Calculated properties

formula  system  theory  remark  vertical ionisation energy (VIE) [eV]  adiabatic ionization energy (AIE) [eV]  vertical electron affinity [eV]  adiabatic electron affinity [eV]  VDE (anion) [eV]
gaseous Ru(CO)3(py)  name: tricarbonyl(pyridine)ruthenium  ωB97M-V//ωB97X-D3(BJ)  not checked against measurements  7.15  6.15  0.50  0.87  1.11